crystal  space group  system  theory  remark  log₁₀ solubility of B (B/host atomic ratio) at 100 °C  log₁₀ solubility of B (B/host atomic ratio) at 400 °C  log₁₀ solubility of B (B/host atomic ratio) at 800 °C
ZrSi₂  Cmcm, orthorhombic  B interstitial defect, B kicks out one Si and occupies its site, B₂H₆ and H₂ partial pressures of 1 bar each, neglecting compound formation  r2SCAN+rVV10 on rescaled r2SCAN geometries  not checked against measurements  -25.5  -11.9  -5.5